DFT results

Cu3In2ScO6 in C2/m; DFT-HSE06 (remark: doubtful: it includes the strain energy of another functional's geometry); ΔHf: -1.6 eV/atom